Calculated properties

1. the gas-phase dissociative electron attachment e⁻ + RhF2Cl → RhFCl⁻ + F: r2SCAN-D4//ωB97X-D3(BJ) (remark: not checked against measurements) E_th (thermochemical, 0 K) 0.51 eV